Relaxed structures from a DFT study of Al(N(CH3)2)3 adsorbed on Al/Ni-terminated NiAl(110) precovered with 8.5 CO per nm²

They can include metastable forms and reference structures, such as a clean host or a free molecule. Learned potentials proposed many of the starting structures, and made any amorphous part.

A slab (Al56C14Ni56O14), relaxed in rev-vdW-DF2 with the first 56 atoms held:
140
Lattice="14.112 0 0 -4.704 11.6418 0 0 0 22.5" pbc="T T F"
Ni 0 0 6
Ni 7.056 0 6
Al 4.704 0.832 6
Al 11.76 0.832 6
Ni 2.352 1.663 6
Ni 9.408 1.663 6
Al 0 2.495 6
Al 7.056 2.495 6
Ni 4.704 3.326 6
Ni 11.76 3.326 6
Al 2.352 4.158 6
Al 9.408 4.158 6
Ni 0 4.989 6
Ni 7.056 4.989 6
Al -2.352 5.821 6
Al 4.704 5.821 6
Ni 2.352 6.652 6
Ni 9.408 6.652 6
Al 0 7.484 6
Al 7.056 7.484 6
Ni -2.352 8.316 6
Ni 4.704 8.316 6
Al 2.352 9.147 6
Al 9.408 9.147 6
Ni 0 9.979 6
Ni 7.056 9.979 6
Al -2.352 10.81 6
Al 4.704 10.81 6
Ni 3.528 0 8.037
Ni 10.584 0 8.037
Al 1.176 0.832 8.037
Al 8.232 0.832 8.037
Ni 5.88 1.663 8.037
Ni 12.936 1.663 8.037
Al 3.528 2.495 8.037
Al 10.584 2.495 8.037
Ni 1.176 3.326 8.037
Ni 8.232 3.326 8.037
Al -1.176 4.158 8.037
Al 5.88 4.158 8.037
Ni 3.528 4.989 8.037
Ni 10.584 4.989 8.037
Al 1.176 5.821 8.037
Al 8.232 5.821 8.037
Ni -1.176 6.652 8.037
Ni 5.88 6.652 8.037
Al 3.528 7.484 8.037
Al 10.584 7.484 8.037
Ni 1.176 8.316 8.037
Ni 8.232 8.316 8.037
Al -1.176 9.147 8.037
Al 5.88 9.147 8.037
Ni -3.528 9.979 8.037
Ni 3.528 9.979 8.037
Al 1.176 10.81 8.037
Al 8.232 10.81 8.037
Ni 7.056 0.001 10.031
Ni 2.352 1.663 10.037
Ni 11.76 3.326 10.037
Ni 7.056 4.989 10.037
Ni 2.353 6.651 10.033
Ni -2.352 8.316 10.031
Ni 7.056 9.978 10.031
Al 4.704 0.832 10.082
Al 11.758 0.831 10.083
Ni 9.406 1.662 10.093
Al 0 2.494 10.081
Al 7.056 2.494 10.083
Ni 4.704 3.326 10.091
Al 2.353 4.158 10.082
Al 9.409 4.158 10.081
Ni 0.002 4.99 10.093
Al -2.35 5.821 10.083
Al 4.704 5.821 10.082
Ni 9.411 6.653 10.093
Al 0 7.484 10.083
Al 7.058 7.484 10.082
Ni 4.705 8.315 10.094
Al 2.352 9.147 10.083
Al 9.408 9.147 10.083
Ni 0 9.979 10.095
Al -2.353 10.81 10.082
Al 4.704 10.809 10.083
Ni 9.406 11.641 10.093
Al 8.198 0.808 12.068
Al 1.206 0.853 12.066
Al 3.498 2.473 12.067
Al 10.614 2.517 12.067
Al -1.205 4.134 12.067
Al 5.911 4.18 12.067
Al 1.21 5.844 12.068
Al 8.204 5.798 12.067
Al 3.495 7.46 12.067
Al 10.62 7.506 12.068
Al -1.211 9.125 12.067
Al 5.916 9.168 12.067
Al 1.21 10.834 12.068
Al 8.197 10.787 12.068
Ni 10.551 0.04 12.221
Ni 12.961 1.623 12.218
Ni 5.852 1.703 12.221
Ni 8.259 3.289 12.217
Ni 1.15 3.362 12.217
Ni 3.555 4.952 12.22
Ni 10.56 5.027 12.217
Ni -1.143 6.611 12.221
Ni 5.854 6.689 12.216
Ni 8.265 8.275 12.221
Ni 1.144 8.36 12.22
Ni 3.561 9.934 12.221
Ni -3.559 10.018 12.22
Ni -1.148 11.604 12.216
C 10.431 0.203 13.981
C 13.07 1.46 13.978
C 5.74 1.869 13.981
C 8.374 3.132 13.978
C 1.038 3.515 13.978
C 3.665 4.791 13.98
C 10.451 5.19 13.978
C -1.021 6.445 13.981
C 5.749 6.84 13.977
C 8.379 8.111 13.981
C 1.024 8.537 13.978
C 3.68 9.755 13.979
C -3.671 10.183 13.98
C -1.041 11.454 13.977
O 10.351 0.307 15.128
O 13.139 1.354 15.126
O 5.667 1.977 15.128
O 8.449 3.032 15.125
O 0.964 3.612 15.126
O 3.736 4.688 15.128
O 10.382 5.296 15.126
O -0.939 6.338 15.127
O 5.681 6.936 15.126
O 8.455 8.007 15.128
O 0.944 8.652 15.124
O 3.759 9.64 15.125
O -3.745 10.287 15.128
O -0.971 11.359 15.126

A slab (Al56C14Ni56O14), relaxed in rev-vdW-DF2 with the first 56 atoms held:
140
Lattice="14.112 0 0 -4.704 11.6418 0 0 0 22.5" pbc="T T F"
Ni 0 0 6
Ni 7.056 0 6
Al 4.704 0.832 6
Al 11.76 0.832 6
Ni 2.352 1.663 6
Ni 9.408 1.663 6
Al 0 2.495 6
Al 7.056 2.495 6
Ni 4.704 3.326 6
Ni 11.76 3.326 6
Al 2.352 4.158 6
Al 9.408 4.158 6
Ni 0 4.989 6
Ni 7.056 4.989 6
Al -2.352 5.821 6
Al 4.704 5.821 6
Ni 2.352 6.652 6
Ni 9.408 6.652 6
Al 0 7.484 6
Al 7.056 7.484 6
Ni -2.352 8.316 6
Ni 4.704 8.316 6
Al 2.352 9.147 6
Al 9.408 9.147 6
Ni 0 9.979 6
Ni 7.056 9.979 6
Al -2.352 10.81 6
Al 4.704 10.81 6
Ni 3.528 0 8.037
Ni 10.584 0 8.037
Al 1.176 0.832 8.037
Al 8.232 0.832 8.037
Ni 5.88 1.663 8.037
Ni 12.936 1.663 8.037
Al 3.528 2.495 8.037
Al 10.584 2.495 8.037
Ni 1.176 3.326 8.037
Ni 8.232 3.326 8.037
Al -1.176 4.158 8.037
Al 5.88 4.158 8.037
Ni 3.528 4.989 8.037
Ni 10.584 4.989 8.037
Al 1.176 5.821 8.037
Al 8.232 5.821 8.037
Ni -1.176 6.652 8.037
Ni 5.88 6.652 8.037
Al 3.528 7.484 8.037
Al 10.584 7.484 8.037
Ni 1.176 8.316 8.037
Ni 8.232 8.316 8.037
Al -1.176 9.147 8.037
Al 5.88 9.147 8.037
Ni -3.528 9.979 8.037
Ni 3.528 9.979 8.037
Al 1.176 10.81 8.037
Al 8.232 10.81 8.037
Ni 7.056 0 10.034
Ni 2.352 1.663 10.034
Ni 11.76 3.326 10.033
Ni 7.056 4.989 10.034
Ni 2.352 6.652 10.034
Ni -2.352 8.316 10.034
Ni 7.056 9.979 10.033
Ni 0 0 10.093
Al 4.704 0.832 10.082
Al 11.76 0.832 10.083
Ni 9.408 1.663 10.093
Al 0 2.494 10.082
Al 7.056 2.495 10.083
Ni 4.704 3.326 10.093
Al 2.352 4.158 10.083
Al 9.408 4.158 10.082
Ni 0 4.989 10.093
Al -2.352 5.821 10.083
Al 4.704 5.821 10.082
Ni 9.408 6.652 10.093
Al 0 7.484 10.082
Al 7.056 7.484 10.083
Ni 4.704 8.316 10.093
Al 2.352 9.147 10.083
Al 9.408 9.147 10.082
Ni 0 9.979 10.093
Al -2.352 10.81 10.083
Al 4.704 10.81 10.082
Al 8.199 0.81 12.067
Al 1.209 0.853 12.067
Al 3.495 2.472 12.067
Al 10.617 2.518 12.067
Al -1.209 4.135 12.068
Al 5.912 4.18 12.067
Al 1.208 5.844 12.067
Al 8.2 5.799 12.067
Al 3.496 7.461 12.067
Al 10.617 7.506 12.067
Al -1.208 9.124 12.067
Al 5.913 9.17 12.068
Al 1.209 10.833 12.067
Al 8.199 10.787 12.067
Ni 10.554 0.041 12.219
Ni 12.966 1.622 12.219
Ni 5.851 1.703 12.219
Ni 8.261 3.288 12.219
Ni 1.146 3.365 12.219
Ni 3.556 4.949 12.219
Ni 10.555 5.029 12.219
Ni -1.147 6.613 12.219
Ni 5.851 6.692 12.219
Ni 8.261 8.276 12.219
Ni 1.148 8.356 12.219
Ni 3.558 9.939 12.219
Ni -3.557 10.017 12.219
Ni -1.147 11.602 12.219
C 10.437 0.212 13.978
C 13.083 1.451 13.978
C 5.738 1.865 13.979
C 8.37 3.132 13.98
C 1.027 3.531 13.978
C 3.667 4.784 13.979
C 10.445 5.192 13.979
C -1.034 6.457 13.98
C 5.738 6.848 13.98
C 8.372 8.113 13.979
C 1.037 8.521 13.979
C 3.677 9.774 13.978
C -3.666 10.173 13.98
C -1.034 11.44 13.979
O 10.359 0.323 15.125
O 13.161 1.34 15.125
O 5.664 1.969 15.127
O 8.441 3.034 15.128
O 0.948 3.637 15.125
O 3.739 4.678 15.127
O 10.372 5.297 15.127
O -0.96 6.357 15.128
O 5.664 6.948 15.128
O 8.444 8.008 15.127
O 0.965 8.627 15.126
O 3.757 9.667 15.125
O -3.737 10.272 15.128
O -0.959 11.336 15.127

A slab (Al56C14Ni56O14), relaxed in rev-vdW-DF2 with the first 56 atoms held:
140
Lattice="14.112 0 0 -4.704 11.6418 0 0 0 22.5" pbc="T T F"
Ni 0 0 6
Ni 7.056 0 6
Al 4.704 0.832 6
Al 11.76 0.832 6
Ni 2.352 1.663 6
Ni 9.408 1.663 6
Al 0 2.495 6
Al 7.056 2.495 6
Ni 4.704 3.326 6
Ni 11.76 3.326 6
Al 2.352 4.158 6
Al 9.408 4.158 6
Ni 0 4.989 6
Ni 7.056 4.989 6
Al -2.352 5.821 6
Al 4.704 5.821 6
Ni 2.352 6.652 6
Ni 9.408 6.652 6
Al 0 7.484 6
Al 7.056 7.484 6
Ni -2.352 8.316 6
Ni 4.704 8.316 6
Al 2.352 9.147 6
Al 9.408 9.147 6
Ni 0 9.979 6
Ni 7.056 9.979 6
Al -2.352 10.81 6
Al 4.704 10.81 6
Ni 3.528 0 8.037
Ni 10.584 0 8.037
Al 1.176 0.832 8.037
Al 8.232 0.832 8.037
Ni 5.88 1.663 8.037
Ni 12.936 1.663 8.037
Al 3.528 2.495 8.037
Al 10.584 2.495 8.037
Ni 1.176 3.326 8.037
Ni 8.232 3.326 8.037
Al -1.176 4.158 8.037
Al 5.88 4.158 8.037
Ni 3.528 4.989 8.037
Ni 10.584 4.989 8.037
Al 1.176 5.821 8.037
Al 8.232 5.821 8.037
Ni -1.176 6.652 8.037
Ni 5.88 6.652 8.037
Al 3.528 7.484 8.037
Al 10.584 7.484 8.037
Ni 1.176 8.316 8.037
Ni 8.232 8.316 8.037
Al -1.176 9.147 8.037
Al 5.88 9.147 8.037
Ni -3.528 9.979 8.037
Ni 3.528 9.979 8.037
Al 1.176 10.81 8.037
Al 8.232 10.81 8.037
Ni 0 0 10.034
Ni 9.408 1.663 10.035
Ni 4.704 3.326 10.033
Ni 0 4.989 10.033
Ni 9.408 6.652 10.033
Ni 4.704 8.316 10.033
Ni 0 9.978 10.034
Ni 7.056 0 10.092
Al 4.704 0.831 10.083
Al 11.76 0.831 10.082
Ni 2.353 1.663 10.093
Al 0.001 2.494 10.083
Al 7.056 2.494 10.082
Ni 11.761 3.326 10.093
Al 2.352 4.158 10.083
Al 9.409 4.157 10.083
Ni 7.056 4.989 10.093
Al -2.352 5.821 10.082
Al 4.704 5.821 10.083
Ni 2.352 6.652 10.093
Al 0 7.484 10.083
Al 7.056 7.483 10.083
Ni -2.352 8.315 10.093
Al 2.352 9.147 10.082
Al 9.408 9.147 10.083
Ni 7.056 9.978 10.093
Al -2.352 10.81 10.082
Al 4.704 10.81 10.083
Al 1.145 0.808 12.067
Al 8.264 0.853 12.067
Al 3.562 2.517 12.068
Al 10.553 2.471 12.067
Al 5.848 4.134 12.067
Al -1.142 4.18 12.067
Al 1.143 5.798 12.067
Al 8.266 5.842 12.068
Al 3.561 7.506 12.067
Al 10.551 7.461 12.067
Al 5.847 9.123 12.068
Al -1.144 9.169 12.067
Al 1.144 10.787 12.067
Al 8.264 10.832 12.067
Ni 3.5 0.039 12.219
Ni 5.909 1.623 12.22
Ni 12.909 1.702 12.219
Ni 1.206 3.286 12.22
Ni 8.204 3.364 12.218
Ni 10.614 4.949 12.219
Ni 3.499 5.03 12.22
Ni 5.911 6.61 12.22
Ni -1.205 6.692 12.219
Ni 1.205 8.276 12.219
Ni 8.202 8.354 12.219
Ni -3.5 9.939 12.219
Ni 3.5 10.017 12.219
Ni 5.909 11.602 12.219
C 3.387 0.198 13.979
C 6.022 1.46 13.98
C 12.8 1.862 13.979
C 1.323 3.123 13.979
C 8.096 3.521 13.979
C 10.731 4.782 13.979
C 3.384 5.198 13.979
C 6.029 6.44 13.979
C -1.322 6.858 13.979
C 1.315 8.116 13.979
C 8.085 8.519 13.979
C -3.39 9.777 13.979
C 3.387 10.178 13.98
C 6.02 11.444 13.979
O 3.313 0.3 15.127
O 6.096 1.355 15.127
O 12.729 1.965 15.127
O 1.401 3.019 15.127
O 8.025 3.621 15.127
O 10.808 4.676 15.126
O 3.308 5.307 15.126
O 6.106 6.33 15.126
O -1.399 6.964 15.126
O 1.386 8.013 15.127
O 8.007 8.625 15.126
O -3.318 9.674 15.127
O 3.313 10.281 15.127
O 6.093 11.343 15.127

A slab (Al56C14Ni56O14), relaxed in rev-vdW-DF2 with the first 56 atoms held:
140
Lattice="14.112 0 0 -4.704 11.6418 0 0 0 22.5" pbc="T T F"
Ni 0 0 6
Ni 7.056 0 6
Al 4.704 0.832 6
Al 11.76 0.832 6
Ni 2.352 1.663 6
Ni 9.408 1.663 6
Al 0 2.495 6
Al 7.056 2.495 6
Ni 4.704 3.326 6
Ni 11.76 3.326 6
Al 2.352 4.158 6
Al 9.408 4.158 6
Ni 0 4.989 6
Ni 7.056 4.989 6
Al -2.352 5.821 6
Al 4.704 5.821 6
Ni 2.352 6.652 6
Ni 9.408 6.652 6
Al 0 7.484 6
Al 7.056 7.484 6
Ni -2.352 8.316 6
Ni 4.704 8.316 6
Al 2.352 9.147 6
Al 9.408 9.147 6
Ni 0 9.979 6
Ni 7.056 9.979 6
Al -2.352 10.81 6
Al 4.704 10.81 6
Ni 3.528 0 8.037
Ni 10.584 0 8.037
Al 1.176 0.832 8.037
Al 8.232 0.832 8.037
Ni 5.88 1.663 8.037
Ni 12.936 1.663 8.037
Al 3.528 2.495 8.037
Al 10.584 2.495 8.037
Ni 1.176 3.326 8.037
Ni 8.232 3.326 8.037
Al -1.176 4.158 8.037
Al 5.88 4.158 8.037
Ni 3.528 4.989 8.037
Ni 10.584 4.989 8.037
Al 1.176 5.821 8.037
Al 8.232 5.821 8.037
Ni -1.176 6.652 8.037
Ni 5.88 6.652 8.037
Al 3.528 7.484 8.037
Al 10.584 7.484 8.037
Ni 1.176 8.316 8.037
Ni 8.232 8.316 8.037
Al -1.176 9.147 8.037
Al 5.88 9.147 8.037
Ni -3.528 9.979 8.037
Ni 3.528 9.979 8.037
Al 1.176 10.81 8.037
Al 8.232 10.81 8.037
Ni 0.001 -0.001 10.034
Ni 9.408 1.665 10.034
Ni 4.705 3.324 10.033
Ni -0.001 4.991 10.03
Ni 9.408 6.653 10.037
Ni 4.704 8.316 10.032
Ni 0 9.98 10.04
Ni 7.059 0.002 10.091
Al 4.705 0.832 10.082
Al 11.76 0.832 10.083
Ni 2.353 1.663 10.093
Al 0.001 2.495 10.084
Al 7.056 2.495 10.082
Ni 11.762 3.327 10.094
Al 2.351 4.158 10.084
Al 9.408 4.158 10.082
Ni 7.054 4.989 10.092
Al -2.352 5.821 10.082
Al 4.702 5.821 10.084
Ni 2.351 6.653 10.095
Al -0.001 7.485 10.082
Al 7.055 7.483 10.082
Ni -2.354 8.315 10.089
Al 2.353 9.148 10.082
Al 9.406 9.147 10.082
Ni 7.055 9.979 10.094
Al -2.353 10.81 10.081
Al 4.705 10.811 10.084
Al 1.146 0.806 12.068
Al 8.265 0.855 12.068
Al 3.562 2.515 12.068
Al 10.552 2.474 12.067
Al 5.845 4.136 12.067
Al -1.14 4.183 12.069
Al 1.139 5.798 12.069
Al 8.262 5.841 12.066
Al 3.559 7.511 12.068
Al 10.552 7.464 12.067
Al 5.847 9.122 12.069
Al -1.149 9.167 12.065
Al 1.149 10.792 12.065
Al 8.264 10.833 12.068
Ni 3.505 0.03 12.215
Ni 5.908 1.629 12.219
Ni 12.907 1.708 12.22
Ni 1.211 3.279 12.223
Ni 8.205 3.364 12.218
Ni 3.491 5.033 12.221
Ni 10.613 4.955 12.217
Ni 5.906 6.609 12.221
Ni -1.205 6.693 12.222
Ni 1.203 8.282 12.215
Ni 8.201 8.35 12.218
Ni -3.506 9.942 12.219
Ni 3.502 10.023 12.222
Ni 5.912 11.601 12.221
C 3.423 0.141 13.98
C 6.011 1.486 13.981
C 12.786 1.895 13.977
C 1.351 3.074 13.977
C 8.106 3.517 13.98
C 10.719 4.815 13.979
C 3.349 5.212 13.978
C 6.011 6.421 13.979
C -1.315 6.866 13.981
C 1.308 8.152 13.979
C 8.085 8.484 13.98
C -3.416 9.79 13.981
C 3.394 10.204 13.98
C 6.048 11.431 13.978
O 3.37 0.207 15.132
O 6.078 1.398 15.13
O 12.707 2.018 15.123
O 1.445 2.939 15.12
O 8.043 3.613 15.129
O 10.788 4.729 15.128
O 3.253 5.328 15.123
O 6.079 6.297 15.125
O -1.386 6.979 15.128
O 1.378 8.071 15.128
O 8.007 8.566 15.129
O -3.36 9.691 15.13
O 3.325 10.324 15.127
O 6.139 11.321 15.124

A slab (Al57C20H18N3Ni56O14), relaxed in rev-vdW-DF2 with the first 56 atoms held:
168
Lattice="14.112 0 0 -4.704 11.6418 0 0 0 30" pbc="T T F"
Ni 0 0 6
Ni 7.056 0 6
Al 4.704 0.832 6
Al 11.76 0.832 6
Ni 2.352 1.663 6
Ni 9.408 1.663 6
Al 0 2.495 6
Al 7.056 2.495 6
Ni 4.704 3.326 6
Ni 11.76 3.326 6
Al 2.352 4.158 6
Al 9.408 4.158 6
Ni 0 4.989 6
Ni 7.056 4.989 6
Al -2.352 5.821 6
Al 4.704 5.821 6
Ni 2.352 6.652 6
Ni 9.408 6.652 6
Al 0 7.484 6
Al 7.056 7.484 6
Ni -2.352 8.316 6
Ni 4.704 8.316 6
Al 2.352 9.147 6
Al 9.408 9.147 6
Ni 0 9.979 6
Ni 7.056 9.979 6
Al -2.352 10.81 6
Al 4.704 10.81 6
Ni 3.528 0 8.037
Ni 10.584 0 8.037
Al 1.176 0.832 8.037
Al 8.232 0.832 8.037
Ni 5.88 1.663 8.037
Ni 12.936 1.663 8.037
Al 3.528 2.495 8.037
Al 10.584 2.495 8.037
Ni 1.176 3.326 8.037
Ni 8.232 3.326 8.037
Al -1.176 4.158 8.037
Al 5.88 4.158 8.037
Ni 3.528 4.989 8.037
Ni 10.584 4.989 8.037
Al 1.176 5.821 8.037
Al 8.232 5.821 8.037
Ni -1.176 6.652 8.037
Ni 5.88 6.652 8.037
Al 3.528 7.484 8.037
Al 10.584 7.484 8.037
Ni 1.176 8.316 8.037
Ni 8.232 8.316 8.037
Al -1.176 9.147 8.037
Al 5.88 9.147 8.037
Ni -3.528 9.979 8.037
Ni 3.528 9.979 8.037
Al 1.176 10.81 8.037
Al 8.232 10.81 8.037
Ni -0.004 0.006 10.018
Ni 9.403 1.661 10.028
Ni 4.702 3.33 10.041
Ni 0.002 4.993 10.038
Ni 9.409 6.652 10.039
Ni 4.705 8.315 10.032
Ni -0.002 9.983 10.024
Al 4.701 0.833 10.083
Al 11.757 0.831 10.084
Ni 2.341 1.656 10.097
Al -0.005 2.496 10.082
Al 7.054 2.493 10.085
Ni 11.752 3.324 10.089
Al 2.352 4.154 10.079
Al 9.403 4.157 10.081
Ni 7.057 4.99 10.092
Al -2.351 5.822 10.076
Al 4.709 5.82 10.082
Ni 2.359 6.653 10.089
Al 0.008 7.486 10.082
Al 7.058 7.486 10.081
Ni -2.342 8.316 10.097
Al 2.353 9.147 10.086
Al 9.417 9.15 10.085
Ni 7.064 9.982 10.1
Al -2.356 10.808 10.087
Al 4.705 10.809 10.085
Ni 2.349 11.64 10.099
Al 1.124 0.805 12.078
Al 8.264 0.851 12.071
Al 3.551 2.512 12.064
Al 10.538 2.471 12.06
Al 5.856 4.134 12.068
Al -1.152 4.184 12.054
Al 1.163 5.79 12.06
Al 8.262 5.845 12.07
Al 3.572 7.498 12.066
Al 10.563 7.454 12.066
Al 5.85 9.125 12.066
Al -1.121 9.163 12.072
Al 1.137 10.781 12.075
Al 8.281 10.841 12.074
Ni 3.484 0.041 12.213
Ni 5.904 1.618 12.224
Ni 12.889 1.715 12.221
Ni 1.192 3.287 12.219
Ni 8.2 3.362 12.229
Ni 3.519 5.011 12.217
Ni 10.602 4.953 12.21
Ni 5.914 6.618 12.228
Ni -1.185 6.682 12.209
Ni 1.225 8.262 12.229
Ni 8.214 8.362 12.206
Ni -3.475 9.922 12.249
Ni 3.496 10.018 12.226
Ni 5.917 11.594 12.227
C 3.291 0.271 13.954
C 5.978 1.452 13.984
C 12.668 1.987 13.955
C 1.233 3.2 13.985
C 8.075 3.518 13.988
C 10.706 4.801 13.968
C 3.468 5.1 13.983
C 6.045 6.503 13.989
C -1.242 6.789 13.971
C 1.419 8.001 13.967
C 8.123 8.576 13.957
C -3.258 9.64 13.973
C 3.372 10.187 13.984
C 6.04 11.424 13.985
O 3.154 0.419 15.094
O 6.02 1.342 15.134
O 12.51 2.168 15.087
O 1.252 3.151 15.139
O 7.993 3.618 15.136
O 10.771 4.699 15.117
O 3.44 5.153 15.137
O 6.135 6.436 15.14
O -1.27 6.858 15.126
O 1.554 7.827 15.104
O 8.069 8.722 15.104
O -3.097 9.444 15.11
O 3.286 10.292 15.132
O 6.123 11.317 15.133
H 0.39 0.619 15.955
H 8.847 10.848 16.5
H 9.137 6.675 16.59
H 0.416 9.431 16.738
C 0.048 0.054 16.848
H 10.893 6.735 16.903
H -0.58 10.871 17.079
H 13.499 0.734 17.418
C 9.907 6.906 17.355
H 2.316 1.386 17.466
C -0.217 9.925 17.501
N -3.534 11.243 17.645
H -0.273 7.231 17.744
H 7.661 8.344 17.699
Al -3.048 9.515 17.691
N 9.779 8.267 17.836
N -1.322 9.073 17.905
C 1.913 0.698 18.235
H 9.773 6.166 18.171
C 8.478 8.531 18.422
H 0.444 10.163 18.358
C -0.866 7.818 18.473
H 2.754 0.325 18.835
H -1.715 7.202 18.8
H 8.406 9.575 18.76
H 1.264 1.302 18.9
H 8.293 7.877 19.297
H -0.216 7.993 19.354

A slab (Al57C20H18N3Ni56O14), relaxed in rev-vdW-DF2 with the first 56 atoms held:
168
Lattice="14.112 0 0 -4.704 11.6418 0 0 0 30" pbc="T T F"
Ni 0 0 6
Ni 7.056 0 6
Al 4.704 0.832 6
Al 11.76 0.832 6
Ni 2.352 1.663 6
Ni 9.408 1.663 6
Al 0 2.495 6
Al 7.056 2.495 6
Ni 4.704 3.326 6
Ni 11.76 3.326 6
Al 2.352 4.158 6
Al 9.408 4.158 6
Ni 0 4.989 6
Ni 7.056 4.989 6
Al -2.352 5.821 6
Al 4.704 5.821 6
Ni 2.352 6.652 6
Ni 9.408 6.652 6
Al 0 7.484 6
Al 7.056 7.484 6
Ni -2.352 8.316 6
Ni 4.704 8.316 6
Al 2.352 9.147 6
Al 9.408 9.147 6
Ni 0 9.979 6
Ni 7.056 9.979 6
Al -2.352 10.81 6
Al 4.704 10.81 6
Ni 3.528 0 8.037
Ni 10.584 0 8.037
Al 1.176 0.832 8.037
Al 8.232 0.832 8.037
Ni 5.88 1.663 8.037
Ni 12.936 1.663 8.037
Al 3.528 2.495 8.037
Al 10.584 2.495 8.037
Ni 1.176 3.326 8.037
Ni 8.232 3.326 8.037
Al -1.176 4.158 8.037
Al 5.88 4.158 8.037
Ni 3.528 4.989 8.037
Ni 10.584 4.989 8.037
Al 1.176 5.821 8.037
Al 8.232 5.821 8.037
Ni -1.176 6.652 8.037
Ni 5.88 6.652 8.037
Al 3.528 7.484 8.037
Al 10.584 7.484 8.037
Ni 1.176 8.316 8.037
Ni 8.232 8.316 8.037
Al -1.176 9.147 8.037
Al 5.88 9.147 8.037
Ni -3.528 9.979 8.037
Ni 3.528 9.979 8.037
Al 1.176 10.81 8.037
Al 8.232 10.81 8.037
Ni 2.357 1.666 10.029
Ni 11.763 3.319 10.019
Ni 7.058 4.986 10.027
Ni 2.352 6.654 10.031
Ni -2.352 8.315 10.038
Ni 7.054 9.975 10.034
Ni 2.354 11.64 10.041
Ni 0.005 0.001 10.089
Al 4.706 0.833 10.085
Al 11.763 0.83 10.082
Ni 9.418 1.67 10.098
Al 0.003 2.495 10.082
Al 7.059 2.495 10.084
Ni 4.707 3.328 10.098
Al 2.352 4.159 10.085
Al 9.412 4.161 10.088
Ni -0.007 4.986 10.099
Al 4.703 5.821 10.085
Al 11.752 5.817 10.083
Ni 9.4 6.653 10.097
Al 0 7.483 10.079
Al 7.05 7.483 10.082
Ni 4.699 8.316 10.09
Al 2.348 9.149 10.082
Al 9.408 9.146 10.077
Ni -0.001 9.978 10.093
Al -2.348 10.811 10.081
Al 4.704 10.815 10.081
Al 8.207 0.817 12.065
Al 1.221 0.855 12.058
Al 3.497 2.475 12.071
Al 10.633 2.524 12.078
Al -1.222 4.125 12.072
Al 5.918 4.188 12.074
Al 1.21 5.842 12.063
Al 8.18 5.806 12.072
Al 3.485 7.47 12.066
Al 10.608 7.515 12.067
Al -1.207 9.122 12.071
Al 5.897 9.181 12.062
Al 1.201 10.835 12.068
Al 8.204 10.784 12.055
Ni 10.563 0.045 12.223
Ni 12.98 1.611 12.216
Ni 5.857 1.708 12.224
Ni 8.274 3.291 12.218
Ni 1.142 3.371 12.225
Ni 3.56 4.95 12.226
Ni 10.536 5.048 12.248
Ni -1.154 6.605 12.197
Ni 5.833 6.707 12.226
Ni 8.245 8.285 12.213
Ni 1.143 8.351 12.226
Ni -3.55 10.017 12.21
Ni 3.541 9.957 12.217
Ni -1.144 11.604 12.229
C -1.029 6.369 13.942
C 10.502 0.163 13.986
C 13.193 1.337 13.951
C 5.782 1.868 13.985
C 8.454 3.093 13.964
C 1.029 3.523 13.984
C 3.683 4.785 13.984
C 10.344 5.339 13.974
C 5.644 6.963 13.966
C 8.313 8.167 13.975
C 1.015 8.472 13.986
C 3.6 9.86 13.982
C -3.663 10.185 13.965
C -1.022 11.446 13.987
O 10.468 0.236 15.14
O 13.341 1.154 15.083
O 5.739 1.974 15.135
O 8.583 2.968 15.108
O 0.953 3.616 15.134
O 3.768 4.681 15.132
O 10.203 5.546 15.112
O -0.948 6.21 15.086
O 5.512 7.133 15.103
O 8.351 8.093 15.129
O 0.927 8.543 15.137
O 3.636 9.801 15.136
O -3.736 10.298 15.113
O -0.943 11.344 15.136
H 11.424 2.765 15.97
H -1.671 4.142 16.487
H -1.906 8.341 16.475
H 6.836 5.772 16.805
C 11.809 3.319 16.851
H 10.464 8.3 16.863
H 7.783 4.294 17.122
C -2.644 8.133 17.277
H 12.457 2.615 17.409
H 9.508 2.077 17.511
C 7.454 5.246 17.558
H -0.395 6.686 17.572
N 10.725 3.816 17.674
Al 10.293 5.558 17.716
N -2.507 6.782 17.784
H 7.609 7.935 17.826
N 8.588 6.053 17.968
H -2.471 8.891 18.068
C 9.948 2.749 18.275
C -1.188 6.519 18.327
H 6.788 5.017 18.415
C 8.182 7.32 18.548
H -1.111 5.481 18.68
H 10.581 2.12 18.932
H 9.13 3.155 18.886
H 9.056 7.901 18.875
H -0.966 7.187 19.183
H 7.531 7.163 19.431
